Computed values

amorphous InGaZnO4 with 6.9 OH per nm², band of the Ga-O stretch of OH bonded to Ga (the higher in wavenumber of 2 such; one mode per cell) at the reacting site before the step O-H* + O-ZnEt* → (O)2Zn* + C2H6 (earlier: ZnEt2 binds at O-H and loses Et as C2H6), 1.2 nm² cell by PBEsol (remark: not checked against measurements; one small patch, and a learned potential made the glass; rough, from few k-points) → infrared intensity per cell, sum of the two in-plane polarizations 62 km/mol
A-La2O3, H–N defect pair (H_i–N_O), charge -1, spin 1/2, on the O site with 6 La at a mean 2.73 Å, about C3v symmetry, nucleus: O with 4 La at 2.33 to 2.42 Å, 3.82 Å from the atom with the most spin, mean of 3 alike by r2SCAN on HSE06 geometries (remark: this charge is never the stable one; in a test radical the isotropic part was over 25% off the all-electron value) → ¹⁷O hyperfine coupling (A_xx + A_yy + A_zz)/3 -2.03 MHz, electron–nuclear dipolar coupling constant T for ¹⁷O (A∥ = A_iso + 2T) -2.43 MHz
GaP, Zn–S defect pair (Zn_Ga–S_P), lowest-energy configuration for each charge state by r2SCAN (remark: not checked against measurements) → V_rel (q = 0) -0.2 Å³, slope of the defect formation energy versus biaxial strain in the (001) plane (tensile positive) for charge state 0 1 meV/%, dE_f/dε for uniaxial stress ∥ [110] (ε > 0 in tension, q = 0, min. over orientations) 0 meV/%, highest slope of formation energy vs. tensile strain among defect orientations, uniaxial stress along [110], charge 0 1 meV/%
bare Cu2O(111), C atom (bonded to 2 O and C) of intact adsorbed acetic acid, coverage 0.81 per nm² by HSE06 ΔSCF on r2SCAN+rVV10 geometries (remark: not checked against measurements; another termination may be more stable; the surface is metastable, as it has a lower form; includes a rearrangement of the slab; less sure, as electrons probably drifted into a level that the hole pulls down) → C 1s core-level shift with respect to C bound to 2 O and another C in gaseous AcOH -1.38 eV
Sb2Te3, PKA on the Sb sublattice, tetradymite structure, PKA bonded to 6 Te, 140-atom supercell at 0 K, r2SCAN+rVV10 lattice, recoil along [-0.49 -0.51 1 -0.26], 24° from the nearest bond direction, impact parameter 1.3 Å with the Te atom 2.9 Å ahead by r2SCAN molecular dynamics → maximum PKA displacement at a recoil energy of 6.91 eV 1.59 Å, maximum PKA displacement at a recoil energy of 9.95 eV 2.06 Å, maximum PKA displacement at a recoil energy of 11.9 eV 3.09 Å, maximum PKA displacement at a recoil energy of 13.1 eV 4.76 Å, maximum PKA displacement at a recoil energy of 14.3 eV 4.60 Å
Bi_2/Ge(100)-p(2×2), clean, asymmetric dimers, most stable structure located, not reacted with the substrate by HSE06+D3(BJ)//r2SCAN+rVV10 (remark: the same calculation in r2SCAN+rVV10 missed its lab check; may include a change of the surface itself) → island binding energy per atom with respect to well-separated adatoms (> 0 if bound) 0.65 eV, binding energy of one atom to the rest of the adsorbed cluster, relative to an isolated adatom (positive if bound) 1.30 eV
a-In–Ga–Zn–O with cation ratio In:Ga:Zn = 1:1:2, O atom (bonded to 2 In and 1 Zn; 3.37 Å from the defect) at an O vacancy holding one H (charge +1; as H on metal; the missing O was bonded to 2 In and 2 Zn; nearest metals Zn at 1.7 Å, In at 2.2 Å, In at 2.5 Å, Zn at 2.7 Å and Ga at 3.2 Å) by LAK on r2SCAN geometries (remark: such values missed their lab check; a learned potential made the glass) → electric quadrupole coupling constant C_Q of the O-17 nucleus 3.98 MHz
amorphous InGaO_x (In/Ga = 2/1), O atom (bonded to 1 In and 2 Ga; 3.24 Å from the defect) at an O vacancy (charge +2; the missing O was bonded to 3 In; nearest metals In at 2.3 Å, In at 2.6 Å, Ga at 2.9 Å, In at 3.3 Å and Ga at 3.4 Å) by LAK on r2SCAN geometries (remark: such values missed their lab check; a learned potential made the glass) → electric quadrupole coupling constant C_Q of the O-17 nucleus 5.31 MHz
GeSi3 (space group P-4m2), Mg on Si's site, an ordered alloy, on the 2g site with 2 Si + 2 Ge neighbours at a mean 2.38 Å by HSE06 (remark: a further charge may be stable; this method missed its lab check) → q_max (stable charge states) 0.00 e
layered hexagonal phase of AlN containing beryllium at 4.17% and tin at 4.17% of the cation sites, constrained to stay flat, fully relaxed, single Al44Be2Sn2N48 SQS by r2SCAN+rVV10 (remark: not checked against measurements) → lattice parameter a 3.288 Å, lattice constant c 4.196 Å
gaseous Sn(SiH3)2, name: bis(silyl)tin by G0W0@ωB97X-D3(BJ)//ωB97X-D3(BJ) → vertical ionization energy from occupied level 1 (counted from the HOMO, degenerate levels as one) 8.3 eV
initially bare monoclinic HfO2(-111), after adding 10.7 HF per nm², one impact of a neutral 50 eV Ar atom, incident along the normal, on a line that passes 1.26 Å from H 0.3 Å below the top and 1.79 Å from F 0.2 Å below the top, slab at 0 K, at the moment of the greatest force on the projectile by r2SCAN molecular dynamics (remark: the total energy wasn't well conserved; one trajectory, not a mean) → kinetic energy of the projectile 25.90 eV
otherwise H-covered Si(001)-2×1, band of the Si-H stretch of SiH bonded to three Si (one mode per cell) at the reacting site after the step H2O(g) → OH* + H* (at the two atoms of one dimer (bare Si and bare Ge)), 2.4 nm² cell by r2SCAN+rVV10 (remark: the product may have lower forms) → harmonic frequency 2137 cm-1, fundamental frequency in the Morse oscillator model 2055 cm-1, harmonic band position after H → D exchange 1537 cm-1
polar orthorhombic (Pca21) Hf0.5Zr0.5O2 with Gd on 12.5% of the cation sites and compensating vacancies on 3.12% of the O sites, (001) film at -2% biaxial strain, one quasi-random Hf14Zr14Gd4O62 cell, uniform polarization reversal through the tetragonal structure by HSE06 on r2SCAN+rVV10 geometries (remark: not checked against measurements; the tetragonal structure is distorted; the reversed state isn't stable) → ΔE‡ to reach the t phase 21.8 meV per formula unit
hexagonal TiB2 (space group P6/mmm), C hopping between interstitial positions, slowest axis ∥ [001] by RPBE + harmonic transition-state theory on rescaled r2SCAN geometries and vibrations (remark: not checked against measurements; one hop wasn't confirmed by a DFT saddle, so a barrier may be higher; most of the impurity would be trapped at vacancies, so a measured diffusivity would be lower; reaching this path from the most stable site may cost more) → base-10 logarithm of the diffusivity D (m²/s) at 100 °C -14.5, base-10 logarithm of the diffusivity D (m²/s) at 400 °C -10.8, base-10 logarithm of the diffusivity D (m²/s) at 800 °C -9.1, activation energy for diffusion from the Arrhenius slope at 400 °C 0.62 eV, log10 D_0 (D_0 in m²/s, T = 400 °C) -6.2
a-In–Ga–Zn–O with cation ratio In:Ga:Zn = 10:1:1, O atom (bonded to 2 In and 2 Zn; 2.26 Å from the defect) at an O vacancy (charge +2; the missing O was bonded to 3 In and 1 Zn; nearest metals In at 2.0 Å, Zn at 2.2 Å, In at 2.2 Å, In at 2.9 Å and Zn at 3.1 Å) by HSE06 on r2SCAN geometries (remark: such values missed their lab check; a learned potential made the glass; includes a lasting rearrangement of the glass) → electric quadrupole coupling constant C_Q of the O-17 nucleus 1.55 MHz
AlAs, Te–Be defect pair (Te_As–Be_Al), charge 0, atom: Te with 1 Be at 2.54 Å and 3 Al at 2.67 Å, part of the defect by r2SCAN ΔSCF (remark: such values missed their lab check, which had only other elements; one k-point can split like atoms by about 0.3 eV) → Te 3d XPS chemical shift vs. Te on the As site (q = +1) -0.51 eV, initial-state contribution to the Te 3d core-level shift relative to substitutional Te on the As site in charge state +1 -0.52 eV, core-hole screening contribution to the Te 3d binding-energy shift with respect to substitutional Te_As with charge +1 0.01 eV
CuCp(P(CH3)3)/H2O thermal ALD of Cu on Cu(111), doses: 10 Pa for 2 s then 100 Pa for 10 s, with 5 s purges by a mean-field microkinetic model on rev-vdW-DF2 (worse than guessing on published processes) (remark: this model missed its lab check; the precursor already loosens a ligand as it lands; the model has no sink for the precursor's carbon, so any that stays limits growth; saturation is unsure, as dense layers rebuild the surface; no growth of Cu, with solid C favoured; that may be false, as this functional puts deposition too far uphill; not yet steady) → net Cu GPC at 300 °C 0.033 atoms/nm²
amorphous phase of As2Se3, reaction As-As + HF → As-F + H-As of one molecule with one As-As bond, one selected 2.57 Å bond with a low TS, the attacked As bonded to 2 Se and 1 As, the leaving As bonded to 2 Se and 1 As at 93° and 104° to the bond by transition-state theory on r2SCAN+rVV10 (remark: not checked against measurements; a learned potential made the glass; other bonds change too; the highest of 2 saddles; rough, as the saddle's unstable mode wasn't resolved; no tunnelling or back reaction) → lg A at 25 °C (prefactor A in s⁻¹, incl. ZPVE contribution) 12.3, log10 of the rate constant in s⁻¹ from the pre-reaction complex at 400 °C 3.4, log₁₀ k_eff (effective rate per bond in s⁻¹, equilibrium with 1 bar gas, 400 °C) -0.5, lg A at 400 °C (prefactor A in s⁻¹, incl. ZPVE contribution) 12.1, log10 of the rate constant in s⁻¹ from the pre-reaction complex at 900 °C 7.1, log₁₀ k_eff (effective rate per bond in s⁻¹, equilibrium with 1 bar gas, 900 °C) 2.4
a-In–Ga–Zn–O with cation ratio In:Ga:Zn = 1:2:1, Ga atom (bonded to 5 O and 1 H; to 4 O without the defect; 1.81 Å from the defect) at interstitial H (charge -1; as H on metal; nearest metals Zn at 1.6 Å, Ga at 1.8 Å, Ga at 2.6 Å, Ga at 3.2 Å and In at 3.2 Å) by r2SCAN (remark: such values missed their lab check; a learned potential made the glass; usually not the lowest form at this charge; includes a lasting rearrangement of the glass; the sign means little, as η is near 1) → ⁷¹Ga NMR quadrupolar coupling parameter C_Q 11.2 MHz, quadrupole asymmetry parameter η 0.96
acetylacetone (enol) adsorbed on bare InAs(110), coverage 0.64 per nm², intact by ωB97M-V//r2SCAN+rVV10 (remark: the same calculation in r2SCAN+rVV10 missed its lab check) → E_slab+ads − E_slab − E_ads,free -1.14 eV
amorphous Si2N2O, reaction Si-N + CH3OH → Si-OCH3 + H-N of one molecule with one Si-N bond, at one 1.74 Å bond picked for a low product, with the attacked Si bonded to 1 O and 3 N, and the leaving N to 3 Si at angles of 115° and 121° to the bond by PBE0-D3(BJ) on r2SCAN+rVV10 geometries (remark: not checked against measurements; a learned potential made the glass; other bonds change too) → energy of the pre-reaction complex relative to the gas-phase molecule and the bare glass -0.17 eV
interstitial O in amorphous In-Ga-Zn-O with an In:Ga:Zn atomic ratio of 5:1:6, at a site where it rests at charge 0 as a peroxide ion, with O bonded to Ga at 1.88 Å, In at 2.37 Å, and O bonded to Zn at 2.01 Å, Zn at 2.12 Å, In at 2.36 Å by r2SCAN (remark: a learned potential made the glass; not checked against measurements, and a related check on crystals missed; one site in one model; includes a lasting rearrangement of the glass) → (0/2-) defect level above the top of the valence band 0.28 eV
solution-phase reaction CH3C(O)OOH + SiH3(OH) → CH3COOH + SiH2(OH)2 (solvent: water), 1 M in pure H2O, no dissociation, no explicit solvent waters by ωB97M-V/C-PCM//B3LYP-D4 (remark: checked against only a few measurements) → G(products) − G(reactants) at 25 °C -440.5 kJ mol⁻¹